{"compound": "clean GaAs(001) β2(2×4)", "system": "neutral O atom on As's site, 2.55 nm² cell", "method": "r²SCAN+rVV10", "remark": "includes a rearrangement of the surface; the dopant has lost some of that site's bonds", "mean length of the O atom's bonds to the host (in the third atomic layer (a fourfold site)) [Å]": 1.97, "mean length of the O atom's bonds to the host (in the third atomic layer (a threefold site next to one anion)) [Å]": 1.81, "average oxygen–host bond distance in the fifth atomic layer [Å]": 1.97}